BePd contact on O-terminated diamond(001)
functional: r2SCAN with HSE06 band edges
remark: this method failed its lab check
electron barrier: 3.25 eV
hole barrier: 2.04 eV

Yb contact on CdTe(110)
functional: r2SCAN with HSE06 band edges
remark: this method failed a lab check: a barrier's change between two contacts on one III–V crystal; this method failed a lab check: a barrier's change between two nitrides or other such compounds on Si or Ge
electron barrier: -0.21 eV
hole barrier: 1.46 eV

Ni(001) on top of HfSiO4(101) (zircon structure)
functional: r2SCAN+rVV10 with HSE06 band edges
electron barrier: 3.52 eV

TiN(001) on top of CdF2(111) (fluorite structure)
functional: r2SCAN+rVV10 with HSE06 band edges
electron barrier: 0.13 eV

Sb(0001) on top of NaF(110) (rock salt structure)
functional: r2SCAN+rVV10 with HSE06 band edges
electron barrier: 4.54 eV

CuZn(110) on top of ZrO2(111) (baddeleyite structure)
functional: r2SCAN+rVV10 with HSE06 band edges
electron barrier: 1.28 eV

Ti2Ga on GaN(000-1)
functional: r2SCAN with HSE06 band edges
remark: this method failed its lab check
electron barrier: 1.05 eV
hole barrier: 2.11 eV

YNi on Si(111)
functional: r2SCAN with HSE06 band edges
remark: this method failed its lab check
electron barrier: 0.44 eV
hole barrier: 0.68 eV

Cu(111) on top of PbWO4(101) (scheelite structure)
functional: r2SCAN+rVV10 with HSE06 band edges
electron barrier: 1.98 eV

Ca on c-BN(110)
functional: r2SCAN with HSE06 band edges
remark: this method failed its lab check
electron barrier: 1.96 eV
hole barrier: 3.82 eV

Zn(0001) on top of Ta3N5(011) (pseudobrookite structure)
functional: r2SCAN+rVV10 with HSE06 band edges
electron barrier: 0.05 eV

trigonal SiTe2(0001)/rhombohedral Ga2O3(0001) stack
functional: r2SCAN+rVV10 with HSE06 band edges
remark: this method failed a lab check: a barrier's change between two metals on one substrate
electron barrier: 2.60 eV
hole barrier: 2.03 eV

Au2Bi contact on GaN(0001)
functional: r2SCAN with HSE06 band edges
remark: this method failed its lab check
electron barrier: 0.91 eV
hole barrier: 2.25 eV

FeB-type ZrGe(010)/monoclinic AlGa3N4(010) [wurtzite (11-20)] stack
functional: r2SCAN+rVV10 with HSE06 band edges
remark: this method failed a lab check: a barrier's change between two metals on one substrate
electron barrier: 1.12 eV
hole barrier: 2.61 eV

monolayer SnS2 in contact with Pt(111)
functional: r2SCAN+rVV10 with HSE06 band edges
remark: this method failed a lab check: a barrier's change between two contacts, against spectra
electron barrier: 0.306 eV
hole barrier: 2.158 eV

amorphous Zn0.7La0.3O0.84N0.21/4H-SiC
functional: r2SCAN with hybrid band edges
remark: a learned potential made the glass; this method failed a lab check: barrier for electrons
electron barrier: -1.105 eV

AuCu3 contact on diamond(001)
functional: r2SCAN with HSE06 band edges
remark: this method failed its lab check
electron barrier: 4.17 eV
hole barrier: 1.12 eV

Zr contact on AlGaAs2(110)
functional: r2SCAN with HSE06 band edges
remark: this method failed a lab check: a barrier's change between two contacts on one III–V crystal; this method failed a lab check: a barrier's change between two nitrides or other such compounds on Si or Ge
electron barrier: 0.71 eV
hole barrier: 1.03 eV

Zr on BP(001)
functional: r2SCAN with HSE06 band edges
remark: this method failed a lab check: a barrier's change between two contacts on one III–V crystal; this method failed a lab check: a barrier's change between two nitrides or other such compounds on Si or Ge
electron barrier: 0.84 eV
hole barrier: 1.10 eV

NaCl-type TbAs(100)/cubic SrSe(100) stack
functional: r2SCAN+rVV10 with HSE06 band edges
remark: this method failed a lab check: a barrier's change between two metals on one substrate; 4f levels left out
electron barrier: 1.53 eV
hole barrier: 1.41 eV

P-6m2 MoP(0001) on I4mm BaSrTi2O6(100) [perovskite (110)]
functional: r2SCAN+rVV10 with HSE06 band edges
remark: this method failed a lab check: a barrier's change between two metals on one substrate
electron barrier: 0.09 eV
hole barrier: 3.22 eV

hexagonal Be(10-10)/polar orthorhombic ZrO2(100) stack
functional: r2SCAN+rVV10 with HSE06 band edges
remark: this method failed a lab check: a barrier's change between two metals on one substrate
electron barrier: 0.88 eV
hole barrier: 4.62 eV

hexagonal NbN(10-10)/rhombohedral In6WO12(11-20) stack
functional: r2SCAN+rVV10 with HSE06 band edges
remark: this method failed a lab check: a barrier's change between two metals on one substrate
electron barrier: 0.69 eV
hole barrier: 3.03 eV

Sc3Si5 contact on AlAs(001)
functional: r2SCAN with HSE06 band edges
remark: this method failed a lab check: a barrier's change between two contacts on one III–V crystal; this method failed a lab check: a barrier's change between two nitrides or other such compounds on Si or Ge
electron barrier: 0.72 eV
hole barrier: 1.27 eV

Tm contact on AlSb(110)
functional: r2SCAN with HSE06 band edges
remark: this method failed a lab check: a barrier's change between two contacts on one III–V crystal; this method failed a lab check: a barrier's change between two nitrides or other such compounds on Si or Ge; 4f levels left out
electron barrier: 0.73 eV
hole barrier: 0.84 eV

NbC contact on H-terminated diamond(110)
functional: r2SCAN with HSE06 band edges
remark: this method failed its lab check
electron barrier: 4.88 eV
hole barrier: 0.41 eV

Ni(001) on top of ZrO2(001) (tetragonal zirconia structure)
functional: r2SCAN+rVV10 with HSE06 band edges
electron barrier: 1.35 eV
lab value: Ni on ZrO2: Schottky barrier for electrons = 3.2 eV (ALD film on (100) Si, internal photoemission)

Ir(001) on top of YAlO3(100) (orthorhombic perovskite structure)
functional: r2SCAN+rVV10 with HSE06 band edges
electron barrier: 3.82 eV

TiSi on Si(111), with segregated Zn
functional: r2SCAN with HSE06 band edges
remark: this method failed its lab check
electron barrier: 0.66 eV
hole barrier: 0.46 eV

Lu3Si5 on GaSb(001)
functional: r2SCAN with HSE06 band edges
remark: this method failed a lab check: a barrier's change between two contacts on one III–V crystal; this method failed a lab check: a barrier's change between two nitrides or other such compounds on Si or Ge
electron barrier: 0.24 eV
hole barrier: 0.30 eV

Pbcn V2C(010) on I-42d CuInS2(101)
functional: r2SCAN+rVV10 with HSE06 band edges
remark: this method failed a lab check: a barrier's change between two metals on one substrate
electron barrier: 0.21 eV
hole barrier: 0.98 eV

Pd(111) on top of ThO2(111) (fluorite structure)
functional: r2SCAN+rVV10 with HSE06 band edges
electron barrier: 3.20 eV